Formula; Symmetry; System; Functional; Result
LaYAgZn; F-43m; (110) surface, 12.9 Å film; DFT (PBEsol); density of states within about 0.2 eV of the Fermi level 1.073 states/eV per atom
rhombohedral K4CdBi2; R-3m; (11-20) face, 9.1 Å thick layer; DFT-LDA; ionization potential 3.25 eV